{"compound": "Cd2SeI2", "space_group": "I-4m2", "method": "r2SCAN+D4", "net magnetization [μB/atom]": 0.00}
{"compound": "Ni7Fe22O40", "space_group": "P2", "method": "r2SCAN+U", "net magnetization [μB/atom]": 0.35}